Calculated properties

When Ba₃P₂O₂Se₆ (P3̄m1) is calculated with DFT-PBEsol (remark: doubtful), the hole eff. mass (directional harmonic avg.) is 0.559 m_0.